a regular C-C bond near the interface of SiO2 on the polar faces of 4H-SiC (model 4), 1.1 Å into the 4H-SiC from interface 1, the Si face, (0001), of 4H-SiC against SiO2, at a site bonded to 1 C + 3 Si by HISS (remark: one site in one model; one charge is only metastable; the same calculation in HSE06 missed its lab check) → thermodynamic transition level ε(0/-1) relative to the 4H-SiC valence band maximum 4.68 eV, thermodynamic transition level ε(0/-2) relative to the 4H-SiC valence band maximum 4.43 eV, thermodynamic transition level ε(-1/-2) relative to the 4H-SiC valence band maximum 4.19 eV